DFT results

| formula | case | functional | remark | Bader charge on Ne [e] | largest single-atom displacement of the glass network [angstrom] | ΔE<sub>strain</sub> of the amorphous host [eV] |
|---|---|---|---|---|---|---|
| amorphous SiO2 | one Ne atom, at one cell's bottleneck, in a ring of 7 Si and 7 O atoms, centred 2.05 Å from the nearest atom of the undisturbed glass, closest contact Ne to O 2.49 Å, at the transition state | r2SCAN+rVV10 | a learned potential made the glass | -0.03 | 0.48 | 0.18 |